Calculated properties

rev-vdW-DF2 predicts that Ru(CO)2(ads) on RuAl(110) with Al/Ru termination has a shortest bond from adsorbate Ru to surface Al of 2.45 Å, a shortest bond from adsorbate Ru to surface Ru of 2.76 Å, a shortest bond from adsorbate C to surface Ru of 1.97 Å, a shortest bond from adsorbate C to surface Al of 2.32 Å, a shortest bond from adsorbate O to surface Ru of 2.24 Å and a longest Ru-C bond length within the adsorbate of 2.41 Å.